Simulation summary

[PET-MAD-S 1.6 (machine-learned potential)] O1 Se3 Zn4 (P-43m, #215): ΔE_mix vs. F-43m ZnSe and F-43m ZnO = 124.2 meV atom⁻¹
[PET-MAD-S 1.6 (machine-learned potential)] O1 Se1 Zn2 (P-4m2, #115) (remark: doubtful: the cell and its end members may not have kept one structure): ΔE_mix vs. F-43m ZnSe and F-43m ZnO = 184.7 meV atom⁻¹